Nb2Mo3N5 [P-6m2] was studied in r2SCAN, where its intrinsic resistivity at 300 K equals 66.9 μΩ-cm.
Within r2SCAN, orthorhombic Sc₃Ru₂Pt [Cmmm, no. 65] is found to have an intrinsic resistivity at 300 K of 5.5 μΩ-cm.
orthorhombic TiNbSi₂ [Immm, no. 71] (lattice parameters set to TiVSi₂ values) was studied in PBEsol, where its intrinsic resistivity at 300 K equals 18.2 μΩ-cm.
Within PBEsol, cubic ZrAl₇ [Fm3̄m, no. 225] is found to have an intrinsic resistivity at 300 K of 17.6 μΩ-cm.